M05-2X gives MgCdSSe (P3m1) ((0001)-plane biaxial strain: +3%, cell clamped out of plane) a calculated band gap of 4.4 eV. MACE-MPA-0 (machine-learned potential) predicts that MgPtAl₅ (P4/mmm) (remark: without LO-TO splitting) has a highest zone-center phonon of 311 cm-1.